DFT results

formula, space group, method, "E_mix (ref. MgSbTe2Br and MgAsTe2Br, both C2/m) [meV per atom]"
Mg2SbAsTe4Br2, "Cm, #8", HSE06, 1.819